initially bare Ir(100), after adsorbing 13.6 N per nm², reaction N(g) → N(surface), 1.18 nm² cell by r2SCAN+rVV10 (remark: this method missed its lab check; a rebuilt layer, which a real surface needn't reach) -> ΔE_r averaged over coverage from 0 to this value -4.51 eV
bare 4H-SiC(11-20), reacted H2S (split into SH (on Si) and H (on C)), coverage 0.93 per nm² by r2SCAN on r2SCAN+rVV10 geometries (remark: other products may be lower) -> vacuum level (VL) shift due to the adsorbate, referenced to the adsorbate-free surface 0.04 eV
(chd)Rh* -> Rh* + chd* on rhodium(100), chd: 1,3-cyclohexadiene by rev-vdW-DF2 (remark: the barrier may be far too high, as the path may not begin at the reactant's lowest pose; DFT didn't follow the whole path) -> d_TS(Rh-C), breaking bond 2.19 Å, rigid-slab imaginary frequency at the first-order saddle point, given as a positive number 90 cm⁻¹, q_Bader(ads) at the TS -0.02 e, zero-point energy contribution to the forward activation barrier -0.12 eV
alpha-quartz silica (space group #154), pair made of the Cu interstitial and Ga on the Si site, charge +1, spin 1/2, about C1 symmetry, nucleus: Cu with 4 O at 1.85 to 2.37 Å, part of the defect and with the most spin by DFT-HSE06 -> ∫(ρ↑ − ρ↓) dV over the atom's Voronoi cell 0.769 electrons, spin-up minus spin-down s occupation in the atom's PAW sphere 0.015 electrons, PAW-sphere p spin population of the atom 0.003 electrons, d-projected spin magnetization within the atom's PAW sphere 0.748 electrons